Computed values

GaN (gallium nitride), Li–B complex (Li_Ga–B_Ga), charge -2, C1 symmetry, local vibrational mode: the 7th highest of 8 found about its light atoms, in a phonon gap / r²SCAN (remark: further local modes may be missing) / normalized kinetic energy distribution (KED) weight in the mode for a neighboring N atom 1.72 Å away from the defect's B: 0.21 / mode kinetic energy fraction on the defect B: 0.21 / normalized kinetic energy distribution (KED) weight in the mode for a neighboring N atom 1.70 Å away from the defect's B: 0.18 / normalized kinetic energy distribution (KED) weight in the mode for a neighboring N atom 1.69 Å away from the defect's B: 0.13 / normalized kinetic energy distribution (KED) weight in the mode for a neighboring N atom 1.55 Å away from the defect's B: 0.06 / angle between the c axis and the displacement of the defect B atom: 35 degrees
Ge (germanium), O–Si complex (O_i–Si_Ge), at the measured lattice, charge 0, Cs symmetry, local vibrational mode: the 2nd highest of 4 / r²SCAN / mode kinetic energy fraction on the defect Si: 0.48 / mode kinetic energy fraction on the defect O: 0.29 / squared amplitude of the normalized mass-weighted eigenvector on a Ge atom 1.78 Å from the defect O: 0.21 / displacement angle θ relative to ⟨111⟩ (defect Si): 27 degrees